Simulation summary

Formula & Space group & System & Theory & Remark & Result \\
\hline
Si–H bond cleavage in Si(SiH3)3-H (Si cluster model) by H2O in aqueous solution & - & 1 further explicit water, in pure water, direct path with no adduct & DLPNO-CCSD(T)/CBS//B3LYP-D4 plus ωB97M-V/SMD solvation & this method missed its lab check & Gibbs free energy barrier at 25 °C (largest rise from the reactants or any preceding minimum) 188.8 kJ/mol; common logarithm of the transition-state theory (TST) rate per bond per second in pure water at 25 °C -20.3 \\
clean amorphous HfO2 & - & surface Hf atom (bonded to 5 O, and to Cl of the adsorbate; 1.7 Å below the adsorbate-free surface's top heavy atom) beside reacted SiMe3Cl (split into C3H9Si (on O) and Cl (on Hf)), θ = 0.84 nm⁻² & HSE06 ΔSCF on r2SCAN+rVV10 geometries & its lab check passed, but had no case like this; one small patch, and a learned potential made the glass; other products may be lower; less sure for a transition metal in a compound & Hf 4f7/2 binding energy shift relative to the substrate peak 0.26 eV \\
vacancy-compensated Ba-doped Pca2₁ Hf0.5Zr0.5O2, Ba on 3.12% of cation sites and vacancies on 1.56% of O sites & - & film orientation (111), biaxial strain +3%, one Zr16Hf15BaO63 SQS, switching path: uniform, polar ↔ spacer layer swap & HSE06 on r2SCAN+rVV10 geometries & - & computed bandgap (at the transition state) 5.4 eV \\
PbZrO3 & Pbam & Cr on Pb's site, on the 4g site with 4 O neighbours at a mean 2.50 Å & G0W0 from r2SCAN + r2SCAN relaxation energies & less sure for a partly filled d or f shell; a charge may not be stable; the carriers may be the host's own; the host's gap is unsure; not converged with the cell's size; not checked against measurements & transition level ε(4+/3+) measured from the VBM 0.15 eV \\
a single Al adatom on Al(111) with Ag in a quarter of its top layer & - & - & PBEsol & the same calculation in r2SCAN+rVV10 missed its lab check on metal adatoms; the added element's arrangement is assumed & energy of adsorption from the free atom (negative for stable adsorption) -2.786 eV \\
BF3 on hydroxylated wurtzite-phase ZnO(0001) carrying 5.6 μ-OH groups per nm² & - & undissociated, 0.92 molecules/nm² & rev-vdW-DF2//r2SCAN+rVV10 & not checked against measurements; the slab has an unscreened polarization field; a bond of the surface opens & adsorption energy (negative if bound) -2.13 eV \\
8-formula-unit perovskite CaTiO3 cell containing 1 Bi and 1 Li in place of Ca atoms & - & unstressed, most stable arrangement identified, Pm space group & r2SCAN+rVV10 & not checked against measurements & mean bond distance around Ti 1.945 Å; minimum first-shell bond length R_min of Ti 1.841 Å; CN_eff(Ti) 5.7; maximum Ti displacement from the ideal position 0.18 Å; maximum O displacement from the ideal position 0.53 Å \\
Al6Re & Cmcm & stoichiometric crystal & RPBE + transition-state theory with r2SCAN vibrations & the same calculation in r2SCAN missed its lab check on diffusion in compounds; a lower path may exist & diffusion activation energy Q of Re in the c direction at 300 °C (net atomic transport, not tracer) 4.33 eV; log10 of the mass-transport (non-tracer) diffusion coefficient of Re along the c axis in cm²/s at 100 °C -56.4; log10 of the mass-transport (non-tracer) diffusion coefficient of Re along the c axis in cm²/s at 300 °C -36.0; log10 of the mass-transport (non-tracer) diffusion coefficient of Re along the c axis in cm²/s at 400 °C -30.4 \\
cubic Y2O3 & Ia-3 & Zr on Y's site, charge 0, spin 1/2, on the Y site with 6 O at a mean 2.28 Å, about C3 symmetry, nucleus: O with 1 Zr at 2.17 Å and 3 Y at 2.26 to 2.32 Å, 2.17 Å from the atom with the most spin, mean of 3 alike & DD-PBE0 on HSE06 geometries & - & ¹⁷O isotropic hyperfine coupling constant -6.73 MHz; axial component of the ¹⁷O hyperfine tensor, (A∥ − A_iso)/2 -3.73 MHz; CQ(¹⁷O) -0.92 MHz; spin-up minus spin-down electron count in the atom's Voronoi cell 0.059 electrons \\
O interstitial defect in amorphous InGaZnO4, cooling rate = 3 K/ps & - & averaged over sites & HSE06 (relaxed in HSE06) & a learned potential made the glass; not checked against measurements; it may sooner change its charge at some sites; a lower hop is often missed & lowest single-hop barrier (charge -2, the spare oxide ion moves on) 0.76 eV \\
a-Ga-Zn-O (cation ratio Ga:Zn = 1:1) & - & O atom (neighbours Ga at 1.82 Å (which has 4 O), Zn at 1.91 Å (4 O), Zn at 2.04 Å (4 O)), quenched sample no. 7, free of defects, convolved with a 1 eV broadening function, energies calibrated on the observed peak of ZnO & r2SCAN with a full core hole & such values missed their lab check; a learned potential made the glass & onset energy of the oxygen K-edge NEXAFS spectrum at the 0.25 Mb level 531.98 eV; absorption-weighted mean photon energy ⟨E⟩ at the O K edge from 528 to 548 eV 538.48 eV; O K-edge NEXAFS peak position (1st of 3) 533.7 eV; photon energy of O K-edge absorption peak 2 of 3 536.9 eV; energy of the 3rd of 3 absorption maxima at the oxygen K edge 544.7 eV \\
CH3I_ads → CH3_ads + I_ads on aluminum-terminated Ni2Al3(10-11) & - & - & rev-vdW-DF2 & - & C-I bond length in the transition state (breaking bond) 2.72 Å; TS imaginary mode frequency with a frozen slab (absolute value) 228 cm-1; net Bader charge of the adsorbate at the transition state -0.68 e; ΔZPE‡ (forward) -0.08 eV \\